Computed values

Task: estimate the PET-OMat-S (machine-learned potential) result for Hf3 Nb1 Pd2 [P4mm, tetragonal].
Answer: E_form -0.41 eV/atom

Task: estimate the r2SCAN result for ordered Ca2Ta0.5Nb0.5P3 [C2, monoclinic].
Answer: E_form -1.00 eV/atom

Task: estimate the PET-MAD-S 1.6 (machine-learned potential) result for F2 I1 Rb1 [P63/mmc, hexagonal].
Answer: E_form -2.08 eV/atom

Q: What does WC give for ordered Ba0.5Sr0.25Ca0.25O2 [Immm, orthorhombic]?
A: The E_form is -2.13 eV/atom.

Task: estimate the HSE06 result for LaLiAuAg [R3m].
Answer: E_form -0.38 eV/atom

Q: What does PBEsol give for Hf1 O8 P2 Sr1 [C2/m, monoclinic]?
A: The E_form is -2.91 eV/atom.

Q: What does LDA give for HfVB4 [Pmma] (2 + 2 superlattice)?
A: The E_form is -0.86 eV/atom.

Task: estimate the HSE06 result for Ag3 Pt5 [Cmmm, orthorhombic].
Answer: E_form 0.02 eV/atom

Task: estimate the GAM result for As1 Nb1 Os1 [F-43m, cubic].
Answer: E_form 0.15 eV/atom

Q: What does AM05 give for Al6 As4 Ga1 Sb3 [C2/m, monoclinic] (remark: doubtful: it includes the strain energy of another functional's geometry)?
A: The E_form is -0.07 eV/atom.

Q: What does PET-MAD-S 1.6 (machine-learned potential) give for Ge2 Mo3 Si1 Ti3 [P-62m, hexagonal]?
A: The E_form is -0.59 eV/atom.

Task: estimate the r2SCAN result for ordered Rb0.5Na0.5InSi [P4mm, tetragonal].
Answer: E_form -0.01 eV/atom

Q: What does HSE06 give for Ag2 Bi1 Ga1 S4 [I-4, tetragonal]?
A: The E_form is -0.40 eV/atom.

Task: estimate the HSE06+D3(BJ) result for Br1 Ca2 Cd1 I5 [Cm, monoclinic].
Answer: E_form -1.80 eV/atom

Q: What does LDA give for Au1 In1 N2 Zr4 [P-6m2, hexagonal] (remark: doubtful: it includes the strain energy of another functional's geometry)?
A: The E_form is -1.34 eV/atom.

Task: estimate the r2SCAN result for In1 Lu1 N4 Sc2 [P4/mmm, tetragonal].
Answer: E_form -1.57 eV/atom

Task: estimate the LDA result for Pd1 Pt4 [R-3m, rhombohedral].
Answer: E_form -0.02 eV/atom

Task: estimate the PET-OMAD-S+D3(BJ) (machine-learned potential) result for ordered MgGe0.5Si0.5N2 [I-4, tetragonal].
Answer: E_form -1.07 eV/atom

Q: What does LDA give for MgCd2ZnTe4 [R3m]?
A: The E_form is -0.48 eV/atom.

Q: What does HSE06 give for Ba1 Be2 Sb2 [I4/mmm, tetragonal] (remark: doubtful: it includes the strain energy of another functional's geometry)?
A: The E_form is -0.42 eV/atom.

Q: What does SevenNet-0 (machine-learned potential) give for Ag1 Zn1 Zr1 [P-6m2, hexagonal]?
A: The E_form is -0.15 eV/atom.

Task: estimate the RPA@PBEsol result for Mn2 Ru1 Si1 [F-43m, cubic] (remark: doubtful: it includes the strain energy of another functional's geometry).
Answer: E_form -0.38 eV/atom

Q: What does HSE06 give for LiAlSiSe4 [I-4]?
A: The E_form is -0.91 eV/atom.

Q: What does rev-vdW-DF2 give for Ni6 Sn1 Ta1 [P4/mmm, tetragonal]?
A: The E_form is -0.30 eV/atom.